Simulation summary

r2SCAN predicts that Pt4YLa2Ge3 (P-4m2) has an average imaginary part of the interband relative permittivity (800–2500 nm) of 26.
r2SCAN gives Zr2ScP3 (Pnma) an average imaginary part of the interband relative permittivity (800–2500 nm) of 11.
r2SCAN predicts that TiLa3P5 (P63/mcm) has an average imaginary part of the interband relative permittivity (800–2500 nm) of 13.
r2SCAN gives ordered WMnFeGa0.5Al0.5 (P-4m2) an average imaginary part of the interband relative permittivity (800–2500 nm) of 42.
r2SCAN gives Pd2Ca3As4 (C2/m) an average imaginary part of the interband relative permittivity (800–2500 nm) of 17.
r2SCAN gives ordered Ba0.5Ca0.5AuGe (P-3m1) an average imaginary part of the interband relative permittivity (800–2500 nm) of 18.
r2SCAN gives AgHf3N (Cmcm) an average imaginary part of the interband relative permittivity (800–2500 nm) of 25.
r2SCAN+rVV10 gives HfRaAs2 (R-3m) an average imaginary part of the interband relative permittivity (800–2500 nm) of 11.